First-principles data

We ran GGA-PBEsol on oxygen vacancies in beta-gallium oxide [C2/m] (threefold (two octahedral Ga neighbors) O site, neutral) (remark: its small supercell probably lowers the symmetry; a lower structure may have been missed; this charge state may not be the stable one) and found that its shortest vacancy–Ga distance is 1.49 Å, its distance of the 2nd closest Ga atom from the vacancy site is 1.95 Å and its distance from the vacancy to the 3rd nearest Ga atom is 1.99 Å.